DFT results

Zn3SeTe2 (P3m1), neutral Te vacancy (site 3 of 4), 36-atom cell, from the pure elements by LDA (remark: doubtful: it includes the strain energy of another functional's geometry) → E_f 3.7 eV
TiNbMo2 (C2/m), neutral Mo vacancy, 32-atom cell, from the pure elements by PET-OMat-S (machine-learned potential) → E_f 3.0 eV
Hf3ZrN4 (I4/mmm), neutral C interstitial, 32-atom cell, from the pure elements by SevenNet-l3i5 (machine-learned potential) → E_f 3.3 eV
W2C (P-31m), neutral H interstitial, 27-atom cell, W-rich by PET-MAD-S 1.6 (machine-learned potential) → E_f 0.5 eV
titanium sulfide TiS2, neutral titanium vacancy defect (v_Ti) in a sheet, 48-atom host supercell, Ti-rich regime by MACE-MPA-0+D3(BJ) (machine-learned potential) → E_f 6.6 eV
GeSi3O8 (P-4), neutral oxygen vacancy defect (v_O) (next to 1 Ge and 1 Si), 24-atom simulation cell, with respect to the elemental phases by PBE (remark: doubtful: it includes the strain energy of another functional's geometry) → E_f 3.5 eV
In7As6Sb (I-4m2), neutral copper interstitial (Cu_i), 28-atom simulation cell, with respect to the elemental phases by SevenNet-l3i5 (machine-learned potential) → E_f 1.0 eV
LiBC5 (Amm2), neutral nitrogen interstitial (N_i), 28-atom simulation cell, with respect to the elemental phases by PBE → E_f 3.3 eV
barium monoferrite (BaFe2S4) (I4/m), neutral native iron interstitial (Fe_i), 28-atom simulation cell, with respect to the elemental phases by SevenNet-0 (machine-learned potential) (remark: doubtful) → E_f 0.0 eV
B2 CoAl, neutral cobalt vacancy defect (v_Co), 32-atom host supercell, Co-rich regime by LDA (remark: doubtful: it includes the strain energy of another functional's geometry) → E_f 1.5 eV
Hf2ZrTiSi4 (Pm), neutral Si vacancy (site 1 of 4), 32-atom cell, from the pure elements by r2SCAN (remark: doubtful: it includes the strain energy of another functional's geometry) → E_f 2.7 eV
Sb4S3Te3, neutral tellurium vacancy defect (v_Te) (site 2 of 3) in a sheet, 20-atom simulation cell, with respect to the elemental phases by PBE → E_f 1.2 eV
4H-Ge, neutral hydrogen interstitial (H_i), 72-atom simulation cell, with respect to the elemental phases by vdW-DF2 (remark: doubtful: it includes the strain energy of another functional's geometry) → E_f 1.7 eV
gallium aluminum phosphide Ga3Al2P5 (Cm), neutral phosphorus-on-gallium antisite (P_Ga) (site 2 of 3), 30-atom simulation cell, with respect to the elemental phases by PET-OMat-S (machine-learned potential) → E_f 2.6 eV
TaAs2 (C2/m), neutral As vacancy (5-fold site), 36-atom cell, As-rich by r2SCAN → E_f 3.0 eV
TiMoN2 (P-6m2), neutral Mo-on-Ti antisite, 36-atom cell, from the pure elements by PBE → E_f 2.0 eV
niobium molybdenum selenide NbMoSe4 (P-6m2), neutral molybdenum-on-niobium antisite (Mo_Nb), 24-atom simulation cell, with respect to the elemental phases by SevenNet-l3i5 (machine-learned potential) (remark: doubtful: it includes the strain energy of another functional's geometry) → E_f 0.3 eV
silver aluminum gallium telluride Ag2AlGaTe4 (I-4), neutral silver vacancy defect (v_Ag) (site 2 of 2), 32-atom simulation cell, with respect to the elemental phases by PBEsol → E_f 0.7 eV
Sc4Co7Ge6 (Im-3m), neutral Sc-on-Co antisite (6-fold site), 34-atom cell, from the pure elements by r2SCAN → E_f 1.2 eV
Sn3Si5 (P-43m), neutral Sn-on-Si antisite (next to 1 Si and 3 Sn), 32-atom cell, Sn-rich by PBEsol (remark: doubtful: it includes the strain energy of another functional's geometry) → E_f 0.3 eV
scandium indium nitride Sc3InN4 (R-3m), neutral nitrogen vacancy defect (v_N) (next to 6 Sc), 32-atom simulation cell, with respect to the elemental phases by SevenNet-0 (machine-learned potential) → E_f 3.9 eV
gallium aluminum arsenide GaAl2As3 (I-4m2), neutral aluminum-on-gallium antisite (Al_Ga), 30-atom simulation cell, with respect to the elemental phases by PBEsol → E_f -0.3 eV
indium gallium sulfide InGaS2 (P-6m2), neutral sulfur vacancy defect (v_S) (next to 3 In), 32-atom simulation cell, with respect to the elemental phases by PET-OMat-S+D3(BJ) (machine-learned potential) → E_f 2.2 eV
SnGeO4 (Cmmm), neutral oxygen vacancy defect (v_O) (next to 1 Ge and 2 Sn), 24-atom simulation cell, with respect to the elemental phases by MACE-MPA-0 (machine-learned potential) → E_f 4.1 eV
GeSi4C (P3m1), neutral carbon vacancy defect (v_C), 24-atom simulation cell, with respect to the elemental phases by PBEsol → E_f -1.2 eV
trigonal Se (P3221), neutral Cu interstitial, 27-atom cell, from the pure elements by SevenNet-0 (machine-learned potential) (remark: doubtful: it includes the strain energy of another functional's geometry) → E_f 0.7 eV
BiSb3Se3Te3 (P1), neutral tellurium vacancy defect (v_Te) (site 3 of 3), 30-atom simulation cell, with respect to the elemental phases by PBEsol+D3(BJ) (remark: doubtful: it includes the strain energy of another functional's geometry) → E_f 1.9 eV
Zr2SiGeO8 (I-4), neutral zirconium vacancy defect (v_Zr) (site 2 of 2), 24-atom simulation cell, with respect to the elemental phases by PBE (remark: doubtful: it includes the strain energy of another functional's geometry) → E_f 16.2 eV
strontium copper phosphide SrCuP (P63/mmc), neutral copper vacancy defect (v_Cu), 24-atom simulation cell, with respect to the elemental phases by r2SCAN → E_f 0.6 eV
ScGeBiTe4, neutral germanium-on-tellurium antisite (Ge_Te) (next to 3 Bi and 3 Ge) in a sheet, 28-atom simulation cell, with respect to the elemental phases by LDA (remark: doubtful: it includes the strain energy of another functional's geometry) → E_f 2.0 eV
L21-TiNi2Al, neutral nickel vacancy defect (v_Ni), 32-atom simulation cell, with respect to the elemental phases by AM05 (remark: doubtful: it includes the strain energy of another functional's geometry) → E_f 1.6 eV
wurtzite AlP (P63mc), neutral aluminum vacancy defect (v_Al), 36-atom host supercell, Al-rich regime by PBEsol → E_f 5.0 eV